Calculated properties

PBEsol ΔSCF on r2SCAN+rVV10 geometries gives a C atom (bonded to 3 H and N; one of 4 alike) of intact adsorbed Mo(NtBu)2(NMe2)2 on a-SiO2 with F coverage of 4.1 nm⁻² (coverage 0.69 per nm²) (remark: not checked against measurements; one small patch, and a learned potential made the glass; the surface is metastable, as it has a lower form) a C 1s CLS vs. C bonded to 3 H and N in gaseous Mo(N-t-Bu)2(NMe2)2 of 0.47 eV.